DFT results

According to PET-OMAD-S (machine-learned potential), orthorhombic VW2Si6 (space group Fmmm) has an incompressibility of 202 GPa.

At the PET-OMat-S (machine-learned potential) level, rhombohedral AlInSc2N4 (space group R3m) shows an incompressibility of 193 GPa.

According to Stillinger-Weber (force field), trigonal Zn6SSe2Te3 (space group P3m1) has an incompressibility of 83 GPa.

At the HSE06+D3(BJ) level, monoclinic ScY3S6 (space group Cm) shows an incompressibility of 45 GPa.